DFT results

Na2HgO2 in I4/mmm | r²SCAN | E_f -1.2 eV/atom